Compound, Space group, System, Theory, Result
B7As2Sb5, R3m, -, DFT-PBEsol, bulk elastic modulus 112 GPa
Zn7Rh, "Fm-3m, cubic", -, PET-OMat-S (machine-learned potential), bulk elastic modulus 107 GPa
AlB2-type CaSi2, -, 10 GPa, mBEEF, average DOS within approximately ±0.2 eV of the Fermi level 0.406 states/eV per atom; mean Fermi velocity ⟨vF⟩ 6.791 10⁵ m/s
GeSi7, "P-4m2, tetragonal", +3% (001) biaxial strain, PET-OMat-S (machine-learned potential), E(ε) − E(0) 17.47 meV atom⁻¹; ⟨σ∥⟩ (tension positive) 4.279 GPa
Pd7Ga, "Fm-3m, cubic", -, MACE-MPA-0 (machine-learned potential), arithmetic mean of the Voigt and Reuss shear moduli 45.78 GPa; VRH Young's modulus 124.4 GPa; elastic modulus C11 177.6 GPa; elastic modulus C12 131.1 GPa; elastic modulus C44 71.89 GPa; ν (Hill average) 0.359
ZrPd2Ag, I4/mmm, -, DFT-r2SCAN, E_form -0.58 eV per atom
zinc-blende HgSe, "F-43m, cubic", +2% (110) biaxial strain, Stillinger-Weber (force field), lowest zone-center optical phonon frequency (negative if imaginary) 210.5 cm-1
CsZnP, "P63/mmc, hexagonal", -, DFT (LDA), lowest zone-center optical phonon frequency (negative if imaginary) 43.50 cm-1
CdRuPdIn, "F-43m, cubic", -, DFT-r2SCAN, crystal density 10.84 g/cm^3; avg. NN distance rNN 2.786 Å; a-axis length 6.434 Å; average nearest-neighbor distance at the 8-coordinate Cd site 2.786 Å
Cu3InRh2O6, "C2/m, monoclinic", -, DFT-PBEsol, electron effective mass m* 0.67 m₀
CdHg2ZnS4, "Cm, monoclinic", uniaxial [100] strain of -0.5%, PET-OMat-S (machine-learned potential), atomic volume 24.9 Å3/atom
ScIr2CuB2, "Cmmm, orthorhombic", -, PET-OMat-S (machine-learned potential), arithmetic mean of the Voigt and Reuss shear moduli 99.72 GPa; VRH Young's modulus 257.9 GPa; ν (Hill average) 0.293; longitudinal sound speed in the polycrystalline material 5.475 km/s; polycrystalline transverse sound velocity 2.962 km/s; Debye temperature from elastic wave velocities 423.7 K